Task: estimate the r2SCAN-D4//ωB97X-D3(BJ) result for the gas-phase dissociative ionization e⁻ + TeCl(NMe2) → TeCl + NMe2⁺ (rearranged) + 2 e⁻ (remark: not checked against measurements).
Answer: thermochemical threshold energy at 0 K 7.78 eV